First-principles data

When BaSrPt₂Pb₆ (Amm2, #38) is calculated with GGA-PBEsol, the formation energy per atom is -0.42 eV per atom.